Computed values

compound; space group; functional; remark; hole mass (harmonic mean over directions) [m_e]
Ga₇N₃SbAs₃; R3; PBEsol; doubtful: the gap is so narrow that the bands may be inverted; 0.795